Simulation summary

formula	symmetry	theory	result
orthorhombic Rb$_{5}$RuO$_{4}$F$_{2}$	Amm2	r2SCAN meta-GGA	mean atoms-in-molecules (AIM) basin volume for Rb 26.3 Å3; mean atoms-in-molecules (AIM) basin volume for Ru 14.5 Å3; mean atoms-in-molecules (AIM) basin volume for O 18.8 Å3; mean atoms-in-molecules (AIM) basin volume for F 18.5 Å3
monoclinic Ga$_{2}$AlTe$_{3}$	C2/m	r²SCAN+rVV10	shear modulus 13.9 GPa; tensile modulus 34.6 GPa; Poisson ratio 0.25; crystal density 4.93 g cm⁻³; bulk modulus under hydrostatic loading 19.0 GPa; universal anisotropic index 2.9
rhombohedral Ca$_{2}$ZnMoO$_{6}$	R3	r2SCAN meta-GGA	ΔE(VB1–VB2) 0.00 eV
hexagonal La$_{3}$IrSn$_{3}$Ge$_{2}$	P-62m	r2SCAN meta-GGA	position of the reflectivity dip 630 nm; reflectivity at the dip wavelength 47 %